First-principles data

Within DFT (r2SCAN), orthorhombic Pt$_{3}$RuNi$_{4}$ intermetallic (space group Pmm2, no. 25) is found to have a magnetization M of 0.46 μ_B/atom.

Within HSE06+D3(BJ), orthorhombic Mo$_{2}$TiVSe$_{8}$ (molybdenum titanium vanadium selenide) (space group Pmm2, no. 25) is found to have a magnetization M of 0.07 μ_B/atom.